First-principles data

r²SCAN, with the LDA for the positron gives Heusler Co₂TiSi a positron lifetime in the defect-free lattice of 102.2 ps.
r²SCAN, with the LDA for the positron predicts that HgIn4As4Se (R3m) has a positron lifetime in the defect-free lattice of 252 ps.
r²SCAN, with the LDA for the positron predicts that Li₃Ni₂SbO₆ (C2/m, no. 12) has a positron lifetime in the defect-free lattice of 143 ps.
r²SCAN, with the LDA for the positron gives body-centered tetragonal Sn (I4/mmm, no. 139) a positron lifetime in the defect-free lattice of 193.1 ps.